Compound  Symmetry  Case  Functional  Remark  Result
CH2CHC* → CHCHC* + H* on the Si-terminated TaSi2(10-12) surface  -  -  harmonic transition-state theory on rev-vdW-DF2  this method missed its lab check on barriers; the surface itself rearranges  log10 kf(200 °C) in s⁻¹ 7.4; log10 kf(300 °C) in s⁻¹ 8.3; log10 kf(400 °C) in s⁻¹ 9.0; log10 kb (s⁻¹ per site, unit coverages) at 300 °C 4.6
Zn0.67Mg0.33O (wurtzite), Sr content 8.33% of cation sites  -  fully relaxed Zn28Mg16Sr4O48 supercell, one special quasi-random structure  r2SCAN+rVV10  this method missed its lab check  high-frequency dielectric constant perpendicular to the c axis 3.63; ε∞ (E ∥ c) 3.68
the C2/m CuAl(010) / 4 atomic planes of hcp Ru(0001) / C2/m CuAl(010) junction  -  listed from the bottom up, matched at 1:11:1 surface cells, strained by up to 3.5%, each crystal's close-packed rows turned from the last one's by 5° then 5°  RPBE  the same calculation in r2SCAN missed its lab check; an idealized interface  work of adhesion Wad between the Ru layer and the top CuAl layer 3.37 J/m2
one extra Ru atom in phosphosilicate glass whose P:Si atomic ratio is 1:8  -  charge q = -1, EF − E_VBM = Eg/2, mean of the per-cell minimum-energy sites  r2SCAN  not checked against measurements; the glass is a bond-switching model  solution energy with bulk ruthenium as the reference state 5.22 eV; solution energy relative to a free Ru atom -1.05 eV
B-tantalum(V) oxide  C2/c, monoclinic  Ti interstitial  r2SCAN  -  distance between Ti and its nearest neighbor O in the +4 charge state 1.86 angstrom; distance between Ti and its nearest neighbor O in the +3 charge state 1.90 angstrom
gas-phase reaction [Al(vinyl)3]2 → 2 Al(vinyl)3  -  -  ωB97M(2)//PBE0-D3(BJ)  not checked against measurements  ΔH_diss at 298 K 94.3 kJ/mol
a single Ru adatom on Si(111), with one Cl on each top Si atom  -  -  rev-vdW-DF2  the same calculation in r2SCAN+rVV10 missed its lab check on barriers; the adatom is metastable, as it's lower once it enters or rearranges the surface; it may sink or react before it hops; it lies within the top layers, so is no ordinary adatom  adatom migration barrier for hopping in the most favourable direction 1.080 eV
an isolated pair of neutral Cd and Os atoms  -  lowest electronic state found, spin-unrestricted  scalar-relativistic MP2  unlike r2SCAN's  excess of α over β electrons at an interatomic distance of 0.9 Å 0.00; excess of α over β electrons at an interatomic distance of 1.3 Å 0.00; excess of α over β electrons at an interatomic distance of 1.6 Å 0.00